Calculated properties

Crystal & Symmetry & Case & Method & Remark & Result \\
\hline
ordered GaTe0.25Se0.25S0.5 & - & sheet & PBEsol+D3(BJ) & doubtful & CBM effective mass 0.43 m_e \\
GeSnO4 & P21/c & +1.6% biaxial strain in the (001) plane, other dimensions held & PBE & - & lowest ω$_{opt}$(Γ) (< 0 if imaginary) 122.5 cm^-1 \\
CdSnCu2O4 & C2 & - & HSE06 & - & maximum atom-resolved spin moment 0.691 Bohr magnetons \\
trigonal Sn$_3$S$_5$Se & P3m1, #156 & - & PET-MAD-S 1.6+D3(BJ) (machine-learned potential) & - & volume 23.4 Å³/atom \\